1. a-InGaZnO₄ (cooling rate 270 K/ps), Ga atom (bonded to 4 O; 2.96 Å from the defect) at an O vacancy holding one H (charge +1; as H on metal; the missing O was bonded to 2 In and 1 Zn; nearest metals Zn at 1.9 Å, In at 2.1 Å, In at 2.3 Å, Ga at 3.2 Å and Ga at 3.3 Å): HSE06 on r2SCAN geometries (remark: such values missed their lab check; a learned potential made the glass) gallium-71 quadrupolar coupling C_Q -14.7 MHz